SrPtAs2 (space group P21/c)
functional: r2SCAN meta-GGA
bulk modulus B: 67 GPa

hexagonal HgGa₂Te₂ (space group P6̄m2, hexagonal)
functional: r2SCAN+rVV10
bulk modulus B: 22 GPa

rhombohedral Sc₃Ti₅N₈ (space group R3̄m, rhombohedral)
functional: r2SCAN meta-GGA
bulk modulus B: 264 GPa

rhombohedral ScZrN₂ (space group R3̄m, rhombohedral)
functional: GGA-PBEsol
bulk modulus B: 239 GPa

tetragonal BeSnN₂ (space group I4̄2d, tetragonal)
functional: r2SCAN+rVV10
bulk modulus B: 172 GPa

orthorhombic Sb₂TeSe₂ (space group Pnma, orthorhombic)
functional: r2SCAN+D4
bulk modulus B: 19 GPa

cubic Zr₃Al (space group Pm3̄n, cubic)
functional: r2SCAN meta-GGA
bulk modulus B: 102 GPa

orthorhombic YTa₆O₁₂ (space group Imm2, orthorhombic)
functional: r2SCAN meta-GGA
bulk modulus B: 202 GPa

tetragonal Cu₄WO₅ (space group I4̄, tetragonal)
functional: r2SCAN+U
bulk modulus B: 22 GPa

Hf3ZrC4 (space group Pm-3m)
functional: r2SCAN meta-GGA
bulk modulus B: 242 GPa

rhombohedral MgTiWO₆ (space group R3, rhombohedral)
functional: r2SCAN meta-GGA
bulk modulus B: 127 GPa

Ti3GeO (space group Cmcm)
functional: r2SCAN meta-GGA
bulk modulus B: 176 GPa

tetragonal ZnGa (space group I4₁md, tetragonal)
functional: r2SCAN meta-GGA
bulk modulus B: 72 GPa

tetragonal Ti₂RuO₆ (space group P4₂/mnm, tetragonal)
functional: r2SCAN+U
bulk modulus B: 243 GPa

trigonal CeHfGeO₆ (space group P312, trigonal)
functional: r2SCAN meta-GGA
bulk modulus B: 180 GPa

monoclinic TiNbO₃N (space group C2/m, monoclinic)
functional: r2SCAN+U
bulk modulus B: 186 GPa

LiZnCr(PO4)2 (space group P3)
functional: r2SCAN+U
bulk modulus B: 125 GPa

trigonal Li₂Ni₃Co₃TiO₉ (space group P31m, trigonal)
functional: r2SCAN meta-GGA
bulk modulus B: 178 GPa

Dy4ScS7 (space group C2/m)
functional: r2SCAN+rVV10
bulk modulus B: 89 GPa

Ti6Ru5OsP6 (space group Amm2)
functional: r2SCAN+rVV10
bulk modulus B: 245 GPa

orthorhombic MgAlAsSe (space group Pmn2₁, orthorhombic)
functional: r2SCAN+rVV10
bulk modulus B: 62 GPa

rhombohedral Dy₉H₁₁S₈ (space group R3̄m, rhombohedral)
functional: r2SCAN+rVV10
bulk modulus B: 96 GPa

tetragonal ZrNb₃O₈ (space group P4̄m2, tetragonal)
functional: r2SCAN meta-GGA
bulk modulus B: 190 GPa

YZr2N3 (space group P4/nmm)
functional: r2SCAN meta-GGA
bulk modulus B: 222 GPa

trigonal Rb₂Ra₅Pd₂Te₂ (space group P3̄m1, trigonal)
functional: r2SCAN+rVV10
bulk modulus B: 10 GPa

tetragonal Sr₂CoO₂I₂ (space group I4/mmm, tetragonal)
functional: r2SCAN+U+rVV10
bulk modulus B: 37 GPa

orthorhombic KAlSb₄ (space group Pnma, orthorhombic)
functional: r2SCAN+rVV10
bulk modulus B: 26 GPa

NaNbO2 (space group P63/mmc)
functional: r2SCAN meta-GGA
bulk modulus B: 163 GPa

tetragonal TaRe₂B (space group I4̄, tetragonal)
functional: r2SCAN meta-GGA
bulk modulus B: 319 GPa

chalcopyrite LiGaTe₂ (space group I4̄2d, tetragonal)
functional: r2SCAN+rVV10
bulk modulus B: 31 GPa

SrAgAl4Si2 (space group R-3m)
functional: r2SCAN meta-GGA
bulk modulus B: 71 GPa

triclinic MnSi₄P₅ (space group P1, triclinic)
functional: r2SCAN meta-GGA
bulk modulus B: 115 GPa